Computed values

| Crystal | Space group | Functional | Largest atomic moment [μB] | Magnetisation [T] | Lead of parallel spins over the best other order [meV per magnetic atom] |
|---|---|---|---|---|---|
| LiCrVCl$_{6}$ | P-31c | DFT (PBE) | 3.13 | 0.39 | 37 |